Simulation summary

GGA-PBEsol predicts that V2FeCuO7 [C2, No. 5] (under biaxial strain of +0.8% in the (010) plane) has a first-shell Fe bond distance (max.) of 2.044 angstrom and a strain perpendicular to the (010) plane of -0.993 %.
SCAN predicts that SnCuBaSe4 [I4mm, No. 107] has a computed band gap E_g of 0.00 eV.
GGA-PBE gives NiMgH2 [P4/mmm, No. 123] (under biaxial strain of +3% in the (001) plane) an atomic volume of 9.1 A^3/atom.
PET-OMat-S+D3(BJ) (machine-learned potential) predicts that Mg2AsCl [R3m, No. 160] (under biaxial strain of +3% in the (0001) plane) has a strain energy of 12.92 meV atom⁻¹ and a mean biaxial stress (tension positive) of 2.645 GPa.